At the BLYP level, tetragonal PbAl₇ in No. 123 (remark: doubtful) shows a density of states within about 0.2 eV of the Fermi energy of 0.479 states/eV per atom.

According to PBEsol, Ni4AgAuSn2 in P4/mmm (+1.5% biaxial strain in the (001) plane) has a density of states within about 0.2 eV of the Fermi energy of 0.581 states/eV per atom.

At the PBEsol level, cubic niobium phosphide (NbP) in No. 225 shows a density of states within about 0.2 eV of the Fermi energy of 0.729 states/eV per atom, an avg. Fermi velocity v_F of 6.768 10⁵ m/s, a G_H of 90.49 GPa, a Hill-averaged Young's modulus of 233.5 GPa, an energy difference ΔE with respect to the I41md phase of 413.4 meV per atom and a ν_VRH of 0.290.

At the PBE level, rhombohedral Li₂Sn₂C₃ in No. 160 shows a density of states within about 0.2 eV of the Fermi energy of 0.323 states/eV per atom.